Computed values

Formula  System  Method  Bader charge of Br (ground state) [e]
hydroxylated (-111) face of monoclinic-phase HfO2 bearing 2.3 terminal and 2.3 bridging OH groups per square nanometer  Br atom (bonded to Br, and to Hf of the surface) of intact adsorbed Br2, coverage 0.76 per nm²  r²SCAN on r²SCAN+rVV10 geometries  0.06